Simulation summary

amorphous In-Ga-Zn oxide (In:Ga:Zn = 4:2:3), O atom (bonded to 1 In, 1 Ga and 1 Zn at 1.79 to 2.03 Å), defect-free, quenched sample 6 by HSE06 on r²SCAN geometries (remark: such values missed their lab check; a learned potential made the glass) => C_Q (e²qQ/h) of ¹⁷O 6.13 MHz
coincidence interface of B20 CoSi(001) with O-terminated α-quartz SiO2(0001), matched at 8:7 surface cells, rotated by 0°, SiO2 strained by 2.9% and 1.8% by r²SCAN+rVV10 (remark: not checked against measurements; an idealized interface; a lower structure may exist; the partner has distorted; the bare oxygen-rich face may have a lower form; the interface was relaxed in a higher electronic state; its electronic or magnetic state is unsure) => cleavage energy within the CoSi, with the interfacial CoSi layer remaining attached 3.73 J m-2